Computed values

Within r²SCAN+rVV10, the cesium lanthanum telluride CsLaTe₂ (R3̄m) is found to have a net magnetization of 0.0 μB per atom. Within DFT-HSE06, the hafnium nickel antimonide Hf₃Ni₃Sb₄ (I4̄3d) is found to have a calculated band-gap energy of 0.8 eV. BiCuSnO₂S (P4/nmm) was studied in DFT-HSE06, where its calculated direct band gap equals 1.81 eV and its calculated E_g^SOC equals 1.26 eV. Within DFT-r2SCAN, the Au-Al-Pb compound Au₂Al₃Pb (P4/nmm) is found to have a net magnetization of 0.0 μB per atom.